lithium nickel hydride Li4NiH4 [P42/n, No. 86] by r2SCAN -> formation energy -0.32 eV per atom
K2InGaSn4 intermetallic [P212121, No. 19], (001) face by r2SCAN+rVV10 -> surface energy per unit area 0.58 J/m2
cesium tin hydride Cs2SnH6 [Fm-3m, No. 225] by r2SCAN -> formation energy -0.11 eV per atom
sodium palladium hydride Na2PdH4 [I4/mmm, No. 139] by a learned potential, harmonic, on a structure that the potential relaxed and DFT didn't -> lowest zone-center optical phonon frequency (MLIP, imaginary shown as negative) 146 1/cm, highest Γ-point phonon frequency without LO-TO splitting (machine-learning potential) 1926 1/cm, MLIP-predicted frequency of the softest cell-doubling mode (negative for an unstable mode) 50 1/cm, largest imaginary phonon frequency from a machine-learning potential (given as negative, 0 if none) 0 1/cm, highest phonon frequency from a machine-learned interatomic potential 1934 1/cm, average phonon frequency from a machine-learning interatomic potential 662 1/cm
AgZn2AlO4 [I-42m] by r2SCAN -> mean atomic volume 12.1 Å³ per atom
Al2Ti3Si2O13 [P31m, No. 157] by r2SCAN -> total magnetic moment per atom 0.00 μB/atom
platinum zinc hydride Pt2ZnH [I-4m2, No. 119] by r2SCAN -> formation energy -0.25 eV per atom
strontium lanthanum aluminum oxide Sr2LaAlO5 [P21/c, No. 14], temperature: 300 by Boltzmann equation in r2SCAN -> average lattice thermal conductivity at room temperature from the Boltzmann transport equation with r2SCAN 2.00 W/(m·K), lattice thermal conductivity along the least conductive direction at room temperature (BTE, r2SCAN) 1.79 W/(m·K), ratio of maximum to minimum directional lattice thermal conductivity at room temperature from the Boltzmann transport equation with the r2SCAN functional 1.29, mean phonon Γ/ω (r2SCAN, 300 K) 3.5 %, wave-like tunneling fraction of the lattice thermal conductivity at room temperature calculated with r2SCAN 28 %
MgSnO2F2 [Pmma, No. 51], element: Sn by r2SCAN -> ¹¹⁹Sn IS range over all sites 0.01 mm/s, ¹¹⁹Sn QS 0.91 mm/s
sodium ditungstate [Cmc21, No. 36] by r2SCAN -> shear modulus μ 48 GPa, Young's modulus 122 GPa
Li2CdSiTe4 [I-4, No. 82] by r2SCAN -> density ρ 4.43 g/cm³, E_compound − E_competing phases -4 meV atom⁻¹, crystal binding energy relative to isolated atoms 2.88 eV per atom
Sc(C2H3O3N2)(OH)F [P-1, No. 2] by HSE06 -> total magnetic moment per atom 0.00 μB/atom